Formula, Symmetry, Case, measured, Theory, Remark, Result
LaSb2, "Cmmm, No. 65", lattice parameters set to LaBi2 values, "unstrained LaSb2 (Cmce): band gap = 0 eV (a metal, no gap)", DFT (PBEsol), -, computed band gap 0.00 eV
HfZrTiO6, I4mm, -, -, sX-LDA, -, computed band gap 2.92 eV
In4ZnS3, "P2/c, No. 13", -, -, r2SCAN meta-GGA, -, formation energy -0.40 eV/atom
CdNbPt2, P4/mmm, -, -, PET-OMAD-S (machine-learned potential), -, volume 16.4 Å³/atom
MnIr2Al, "P4/mmm, No. 123", -, -, DFT-LDA, -, net magnetic moment 0.99 μB/atom
alpha-cristobalite SiO2, "P4_12_12, No. 92", -, "SiO2 (amorphous): electron mass = 0.5 m_e (film, tunnelling effective mass, thermally grown thin oxide, Fowler-Nordheim tunnelling)", PBEsol+D3, -, mean electron effective mass 0.60 m_e
HfZr2N, "Immm, No. 71", "(001) biaxial strain, ε = -0.75%", -, r2SCAN meta-GGA, -, lattice constant a 3.328 Å; lattice constant b 4.337 Å; lattice constant c 9.923 Å; density 8.696 g/cm³; mean distance to the nearest neighbour 2.218 Å; shortest distance from Zr to its first shell of neighbours 2.267 Å
Al2SeSCl2, "Pm, No. 6", "uniaxial strain ∥ [010]: +2.4%, transverse dimensions constant", -, HSE06+D3, -, "computed smallest direct gap 4.574 eV; median energy of the optical transitions 8.829 eV; energy relative to the unstrained cell 3.529 meV/atom; uniaxial stress, positive in tension 1.858 GPa"
AgCuHgGeTe4, "I-4, No. 82", under uniaxial strain of +1.6% in the [110] direction, -, HSE06 hybrid DFT, -, computed band gap 0.16 eV
alpha-quartz GeO2, P3121, +0.75% uniaxial strain along [1-100], -, GLLB-SC, doubtful, hole mass (harmonic mean over directions) 4.466 m_e
Mo2AlCo5, "Amm2, No. 38", -, -, r2SCAN meta-GGA, doubtful, density of states within about 0.2 eV of the Fermi level 0.680 states/eV per atom; spin polarisation near the Fermi level 19.85 %; largest spin moment on one atom 1.111 μB
MgVO3, "Cmcm, No. 63", "under biaxial strain of +2.4% in the (100) plane, other dimensions fixed", -, DFT-LDA, -, largest spin moment on one atom 0.980 μB